## InGaZnO4 with an amorphous structure, In atom (with a share of the trapped electrons; neighbours O at 2.14, 2.18, 2.30 and 2.32 Å; nearest metal Ga at 2.61 Å; 1.52 Å from the defect) at an O vacancy with one H 2.6 Å away (charge -1; as H on metal; the missing O was bonded to 1 In, 1 Ga and 1 Zn; the metals nearest to the vacant site are In at 1.5 Å, Ga at 1.6 Å, Ga at 2.6 Å, Ga at 3.5 Å and Ga at 3.6 Å)
HSE06 ΔSCF on r2SCAN geometries results
remark: not checked against measurements; a learned potential made the glass; the structure isn't a minimum in HSE06; metals trap two of the electrons, and in HSE06 such forms are almost never as stable as charge +1; without the cell's charged background, about 0.2 eV higher per unit of positive charge
In 3d XPS binding energy shift vs. the mean over In atoms in the defect-free film: -0.53 eV

## amorphous In-Ga oxide (In:Ga = 1:2), In atom (with a share of the trapped electrons; neighbours O at 2.09, 2.12, 2.14 and 2.60 Å; nearest metal Ga at 2.54 Å; 3.17 Å from the defect) at interstitial H (charge -1; as a hydroxyl; nearest metals Ga at 2.5 Å, In at 2.7 Å, Ga at 3.1 Å, In at 3.2 Å and Ga at 3.2 Å)
r2SCAN ΔSCF results
remark: not checked against measurements; a learned potential made the glass; the structure isn't a minimum in HSE06; metals trap two of the electrons, and in HSE06 such forms are almost never as stable as charge +1; includes a lasting rearrangement of the glass; without the cell's charged background, about 0.2 eV higher per unit of positive charge
In 3d XPS binding energy shift vs. the mean over In atoms in the defect-free film: -0.38 eV